Q: What does r2SCAN give for Y<sub>7</sub>H<sub>2</sub>O<sub>7</sub>F<sub>5</sub> (R3, no. 146)?
A: The calculated E<sub>g</sub> is 4.58 eV.

Q: What does r2SCAN give for a neutral N-site vacancy in Mn<sub>4</sub>AlSi<sub>3</sub>N<sub>8</sub> (P1, no. 1) (N-rich growth conditions)?
A: The defect formation energy is 2.55 eV.

Task: estimate the r2SCAN+rVV10 (on a learned potential's structures, which DFT didn't relax again where its forces were small, with any size correction from that potential's own relaxations) result for BaBi<sub>2</sub>O<sub>4</sub> (C2/m, no. 12) (remark: here with no correction for the supercell's size).
Answer: E<sub>m</sub>(V_O) along the lowest-barrier path 0.37 eV

Q: What does r2SCAN give for TiV2Tc2Co (P42/mmc)?
A: The G-modulus is 99 GPa and the tensile modulus is 259 GPa.